Simulation summary

a photovoltaic cell's simulation (drift-diffusion, with HSE06's gap and AMSET on r2SCAN's bands) gives BaCu2S2 (I4/mmm) a η_PV (405 nm laser illumination) of 26.7 %, a fill factor under 405 nm laser illumination of 83 %, a short-circuit current per unit incident power under 405 nm laser illumination of 320 mA/W and a V_oc under 405 nm laser irradiation of 1.01 V.